First-principles data

r2SCAN+rVV10 gives AsH3 on rutile TiO2(110) with a chlorinated surface of 2.6 terminal and 2.6 bridging Cl per nm² (intact molecule, surface coverage 0.87 nm^-2) a Bader charge on the adsorbate (net, positive for electron loss) of 0.14 e and a shift in the local vacuum level above the surface upon adsorption of -0.38 eV.
rev-vdW-DF2 gives NH3 adsorbed on Ir(211) precovered with hexafluoroacetylacetonate at 1.6 per nm² (1.82 nm² cell, hfac: hexafluoroacetylacetonate) a Bader charge on the adsorbate (net) of 0.26 e, a change in surface work function after adsorption of -0.36 eV and a maximum harmonic vibrational wavenumber of the adsorbate of 3439 1/cm.
rev-vdW-DF2 predicts that Rh(CH2CHCHCH2)Cp adsorbed on Rh(111) precovered with 5.7 NH per nm² (simulation cell of 1.57 nm² in the surface plane) has a Bader charge on the adsorbate (net) of -0.18 e, a change in surface work function after adsorption of -0.25 eV and a maximum harmonic vibrational wavenumber of the adsorbate of 3105 1/cm.
rev-vdW-DF2 predicts that CH3C(C)NH2 on Pt(111) has a Bader charge on the adsorbate (net) of 0.23 e, an adsorption-induced work function change at a coverage of one adsorbate per 1.29 nm² of -1.39 eV and a maximum harmonic vibrational wavenumber of the adsorbate of 3537 1/cm.